With r2SCAN, we obtain for Ba2Mg4GaSi3 (P-4m2, #115) a worst-axis ρ0λ of 116 ×10⁻¹⁶ Ω m².
With r²SCAN shifted to the HSE06 gap, we obtain for BaMnRhO6 (P312) a calculated offset of the absorption onset above the band gap of 0.23 eV, an optical absorption edge at 10 μm⁻¹ (direct transitions only) of 1.42 eV, an optical absorption coefficient for vertical transitions at a wavelength of 589 nm of 43 per μm and a limiting efficiency of a 0.5-micrometre-thick solar cell based on the direct absorption spectrum of 25.0 %.
With HSE06, we obtain for Pt2GaCrO8 (Cmmm, #65) a calculated energy gap for one spin direction of 2.54 eV.
With r2SCAN, we obtain for ScFe3C (Pm-3m, #221) an occupation n_3d per Sc atom of 1.9, a centre of gravity of the occupied Sc 3d states with respect to the Fermi energy of -1.82 eV, an occupation n_3d per Fe atom of 6.7, a centre of gravity of the occupied Fe 3d states with respect to the Fermi energy of -2.16 eV, an occupation n_2p per C atom of 3.6 and a centre of gravity of the occupied C 2p states with respect to the Fermi energy of -4.97 eV.
With r2SCAN, we obtain for Th3AmO8 (R-3m, #166) a V/N of 14 Å³/atom.
Calculations on HfAgAu (I4mm) with r2SCAN yield an interband ε2 at 0.5 eV of 20, an interband ε2 at 0.75 eV of 22, an interband ε2 at 1 eV of 24, an interband ε2 at 1.25 eV of 25, an interband ε2 at 1.5 eV of 20 and an interband ε2 at 2 eV of 19.
Calculations on ScCoNiZn (F-43m, #216) with r2SCAN yield a net spin moment of 0.0 Bohr magnetons per atom.
Calculations on Mg4NiIr (P4/mmm, #123) with r2SCAN yield a bandgap calculated with spin–orbit coupling (SOC) of 0.00 eV.
With r²SCAN + SOC, we obtain for Ca2LaGeS4Cl3 (Cmc21, #36) a spin splitting ΔEVB of 5 meV and a CB spin splitting of 0.00 meV.
With r2SCAN, we obtain for BaZrF6 (R-3, #148) an energy above the hull (EAH) of 37 meV per atom, a cohesive energy Ec of 5.76 eV per atom and a theoretical density of 4.78 g/cm3.
Calculations on SrAu2Zn6 (P4/mmm, #123) with r2SCAN yield an occupation n_5d per Au atom of 9.8, a centre of gravity of the occupied Au 5d states with respect to the Fermi energy of -4.84 eV, an occupation n_3d per Zn atom of 10 and a centre of gravity of the occupied Zn 3d states with respect to the Fermi energy of -7.74 eV.
Calculations on Ba2CuTe2F2 (P-4m2, #115) with r²SCAN+rVV10 yield an enthalpy of formation of -2.4 eV per atom.
Calculations on thiourea (CH4N2S) (Pnma, #62) with r²SCAN+rVV10 yield a CBM effective mass of 1.60 m_e.
With HSE06, we obtain for LaAgTeSe (R-3m) a calculated smallest direct gap of 2.28 eV, a bandgap calculated with spin–orbit coupling (SOC) of 2.01 eV and a calculated spin-orbit-corrected direct band-gap energy of 2.04 eV.
Calculations on LaY2Mg3RhIr2 (Amm2, #38) with r2SCAN yield a K0 of 90 GPa.
Calculations on MgZr2TiN (P4/mmm, #123) with r2SCAN yield a worst-axis ρ0λ of 23.9 ×10⁻¹⁶ Ω m².